Calculated properties

freestanding (011)-oriented ZrO$_{2}$ thin film 8 cation layers thick, cut from the ferroelectric orthorhombic Pca2_1 phase, polar axis c, with 3 × (O added as a peroxide) on each face per 38 Å² cell; r²SCAN+rVV10 (remark: not checked against measurements); mean bond length of peroxide O bound to 3 cations (at the polarization's negative face): 2.26 Å; mean Bader charge of peroxide O bound to 3 cations (at the polarization's negative face): -0.77 e